PET-OMat-S (machine-learned potential) gives Sn2Ge3S2Se3 [R3m] a formation energy of -0.3 eV per atom.

rev-vdW-DF2 predicts that ZnGa2Se4 (zinc selenogallate) [#160] has a density of states within about 0.2 eV of the Fermi level of 0.120 states/eV per atom.

WC gives CrSnS2 [#166] (120° spin-spiral state) a density of states within about 0.4 eV of the Fermi level of 0.537 states/eV per atom, a largest spin moment on one atom of 2.509 μB and an energy relative to the parallel start of 0.092 meV per Cr atom.

HSE06+D3 gives C8H26Al2N4 [P-1] a computed smallest direct gap of 5.136 eV.